Simulation summary

At the r²SCAN+rVV10 level, a surface Pd atom (bonded to 9 Pd, and to 2 C of the adsorbate; 0.3 Å above the adsorbate-free surface's top heavy atom) beside intact adsorbed Ru(EtCp)2 on bare Pd(111) (coverage 0.95 per nm²) (remark: partly dissociated, with a bond stretched by over 18%) shows a shortest bond length Pd-Pd of 2.71 Å, a longest bond length Pd-Pd of 2.99 Å, a shortest bond length Pd-C (to the adsorbate) of 2.17 Å and a longest bond length Pd-C (to the adsorbate) of 2.45 Å.